formula, system, theory, remark, "O K-edge XAS leading-edge position at a cross section of 0.25 Mb, averaged across 17 absorbing sites, with 1 eV broadening and energies calibrated to the measured ZnO peak [eV]", "O K-edge XANES onset energy (minimum across 17 sites, 0.25 Mb cross-section criterion, 1 eV broadening, energy scale aligned with the measured ZnO peak) [eV]", "highest O K-edge XAS onset energy among 17 sites (at a cross section of 0.25 Mb, broadened by 1 eV, aligned to the experimental ZnO peak) [eV]", variability (1 SD) of the O K-edge absorption threshold across 17 sites [eV], "photon energy at which the O K-edge cross-section first reaches 0.25 Mb, averaged over the 4 sites bonded to 1 In and 2 Ga (1 eV broadening, calibrated to the measured ZnO peak) [eV]", "O K-edge XAS onset energy averaged over the 3 sites coordinated by 1 In, 1 Ga and 1 Zn (at a cross section of 0.25 Mb, broadened by 1 eV, aligned to the experimental ZnO peak) [eV]"
amorphous InGaZnO4 of low density (5.24 g/cm³), O atom (of those within 4 Å) whose 1s level changes most at an O vacancy (charge 0), r2SCAN with a full core hole, such values missed their lab check; a learned potential made the glass; some sites include a lasting rearrangement of the glass, 531.80, 530.51, 532.40, 0.54, 531.96, 531.64